DFT results

Calculations on SrY2H8 in P4/mmm with DFT (r2SCAN) yield a volume per atom of 14.7 Å^3/atom.
With hybrid DFT (HSE06), we obtain for Mo2RhCo in P4/mmm a volume per atom of 13.4 Å^3/atom.
With DFT (PBEsol), we obtain for NbMoNi6 in P-3m1 (2 + 2 superlattice) a volume per atom of 11.7 Å^3/atom.
With TPSS, we obtain for NbPd2 in Immm a volume per atom of 15.6 Å^3/atom.
With DFT (PBEsol), we obtain for VMoC2 in P3m1 (2 + 2 superlattice) a volume per atom of 9.7 Å^3/atom.
With PET-OMat-S+D3(BJ) (machine-learned potential), we obtain for GeSeS in P-4m2 (2 + 2 superlattice) a volume per atom of 23.2 Å^3/atom.
Calculations on CsKAu2Cl8 in P-1 (2 + 2 superlattice) with DFT (PBEsol) yield a volume per atom of 29.6 Å^3/atom.
With DFT (PBEsol), we obtain for Nd2MnReGe2 in P-4m2 (1 + 1 superlattice) a volume per atom of 19.9 Å^3/atom.
With DFT (PBEsol), we obtain for TaNbCo4 in Pmma (2 + 2 superlattice) a volume per atom of 12.2 Å^3/atom.
Calculations on GdCuSi in P63/mmc with DFT (PBEsol) yield a volume per atom of 18.4 Å^3/atom.
Calculations on Cd2Ti4SiC in P2/c (2 + 2 superlattice) with DFT (PBEsol) yield a volume per atom of 16.5 Å^3/atom.
With DFT-LDA, we obtain for MnNiSe2 in P-4m2 a volume per atom of 17.2 Å^3/atom.